DFT results

- BaHgSiTe4 in I-4: r2SCAN high-frequency dielectric constant ε∞ (r2SCAN) 8.21
- Ca2Tl3In in P-3m1: r2SCAN photon-energy span of the hyperbolic band 0.00 eV, CIELAB chroma 5, CIELAB lightness 85, a* 1, colour coordinate b* 4, lowest plasma energy ħω_p over all polarisations 5.91 eV
- CsMgI3 in P63/mmc: r²SCAN+rVV10 atomic volume 40.1 Å³/atom
- CuScTe2 in P3m1: r²SCAN+rVV10 ΔEf -0.89 eV per atom